DFT results

When tetragonal ordered In0.5Al0.5Sb (No. 115) (temperature: 300) is calculated with Boltzmann equation in the hybrid HSE06, the HSE06-BTE ⟨κl⟩ at 300 K is 18.14 W/(m K), the LTC in the most thermally resistive direction at 300 K from the phonon Boltzmann equation at the HSE06 level is 15.26 W/(m K), the κL,max/κL,min at 300 K (HSE06, BTE) is 1.28, the HSE06-BTE average phonon linewidth normalized by frequency at 300 K is 0.49 % and the relative coherence contribution to the lattice thermal conductivity at 300 K (BTE, HSE06) is 0.15 %.

When Ca14CuHgO16 (Pmmm) is calculated with r²SCAN+U, the net spin moment is 0.00 μ_B/atom.

When KLaSi(CN2)4 (P21212) is calculated with HSE06, the theoretical smallest direct band-gap energy Eg,dir is 5.35 eV.

We ran r²SCAN+rVV10 on Y3Ag (Pnma) and found that its formation energy is -0.13 eV atom⁻¹.

We ran HSE06 on triclinic Sr2Sc2(B2O5)(BO3)2 (No. 2) and found that its theoretical smallest direct band-gap energy Eg,dir is 6.50 eV.

When tetragonal LaNi4Au8 (No. 139) is calculated with r2SCAN, the formation energy is -0.22 eV atom⁻¹.

We ran r²SCAN, with independent particles on orthorhombic Zr2Pd (No. 63) and found that its film k at 193 nm is 2.23, its index of refraction of the film at 193 nm is 1.16 and its thickness needed to block 193 nm light to OD 3 is 50 nm.

We ran r²SCAN+rVV10 on the (10-1) surface of SbNS2F6 (C2/m) and found that its surface formation energy is 0.20 J/m².

When tetragonal Ta3Pd2 (No. 139) is calculated with r²SCAN+rVV10, the net spin moment is 0.00 μ_B/atom.

When orthorhombic Sm2Ir2Cu (No. 71) is calculated with r2SCAN (remark: 4f levels left out), the theoretical energy gap is 0.00 eV.

When orthorhombic ordered Ga0.2Al0.8Sb (No. 44) is calculated with Boltzmann equation in the hybrid HSE06, the relative coherence contribution to the lattice thermal conductivity at 300 K (BTE, HSE06) is 0.44 %, the κL,max/κL,min at 300 K (HSE06, BTE) is 1.32, the LTC in the most thermally resistive direction at 300 K from the phonon Boltzmann equation at the HSE06 level is 34.11 W/(m K), the HSE06 average phonon linewidth-to-frequency ratio at 300 K is 0.3 % and the HSE06-BTE ⟨κl⟩ at 300 K is 39.55 W/(m K).

We ran r²SCAN+rVV10 on the tetragonal Ni6SbTe2 (001) surface (No. 119) (treated as non-magnetic) and found that its surface formation energy is 0.29 J/m².

We ran r2SCAN on antiperovskite lithium oxybromide (No. 221) and found that its κph,a (300 K, r2SCAN BTE) is 5.11 W/(m K), its b-axis κl at T = 300 K obtained by solving the BTE with the r²SCAN functional is 5.11 W/(m K), its lattice thermal conductivity along [001] at 300 K obtained by solving the BTE with r2SCAN force constants is 5.11 W/(m K), its κ-weighted median phonon MFP (r2SCAN, BTE, 300 K) is 19.2 nm, its isotopically pure average lattice thermal conductivity at 300 K (r2SCAN, BTE) is 5.21 W/(m K) and its four-phonon contribution to the total scattering rate of heat-carrying phonons at 300 K (BTE, r2SCAN) is 15.3 %.

When huntite-type lanthanum scandium borate is calculated with G₀W₀@r²SCAN (with r²SCAN's spin-orbit coupling added), the theoretical minimum direct band gap (G0W0+SOC) is 8.13 eV and the theoretical offset of the smallest direct gap above the band gap in G0W0 with SOC is 0.32 eV.

When cubic Ge3P4 (No. 215) is calculated with HSE06, the aa component of the lattice thermal conductivity tensor at 300 K (phonon Boltzmann equation, DFT-HSE06) is 24.71 W/(m K), the bb component of the lattice thermal conductivity tensor at 300 K (BTE with HSE06 force constants) is 24.71 W/(m K), the κL along c at 300 K (HSE06, phonon BTE) is 24.71 W/(m K), the Λ50 at 300 K (phonon BTE, HSE06) is 97.6 nm, the isotopically pure mean κL at 300 K (HSE06, BTE) is 29.98 W/(m K) and the four-phonon scattering fraction for heat-carrying phonons at 300 K (BTE, HSE06) is 6.2 %.

When tetragonal MgIn2Bi (No. 123) is calculated with r²SCAN+rVV10, with independent particles, the film k at 193 nm is 1.89 and the index of refraction of the film at 193 nm is 0.23.

We ran r²SCAN+rVV10 on tetragonal YPt2Si2 (No. 139) and found that its largest principal plasma frequency is 6.00 eV and its ħω_p,max − ħω_p,min is 1.22 eV.

We ran HSE06 on orthorhombic Ca3Al4O9 (No. 35) and found that its theoretical energy gap is 5.66 eV.

We ran r²SCAN, for the best-conducting or the mean polarisation on tetragonal SrCu9Zn2 (No. 141) (remark: above a zero of ε1 at 7.17 eV that is too damped to count) and found that its Epl of the lowest plasmon mode (best-conducting or average polarization) is 10.51 eV.

When Y5Ru2O12 (C2/m) is calculated with r2SCAN, the density is 5.60 g/cm^3, the energy relative to the most stable decomposition products is -27 meV per atom and the atomisation energy per atom is 6.55 eV atom⁻¹.

We ran r²SCAN, averaged at 300 K, over all directions on monoclinic Ba8In8O19 (No. 8) and found that its avg. mh* is 8.63 m_e.

When orthorhombic Mn6Fe2Co (No. 38) is calculated with r2SCAN, the net spin moment is 0.37 μ_B/atom.

When the monoclinic lithium chlorosulfonate (111) surface (No. 12) is calculated with r2SCAN, the surface formation energy is 0.11 J/m².

We ran r²SCAN+rVV10 on orthorhombic BaO3 (No. 41) and found that its density is 4.69 g/cm^3, its energy relative to the most stable decomposition products is 111 meV per atom and its atomisation energy per atom is 4.22 eV atom⁻¹.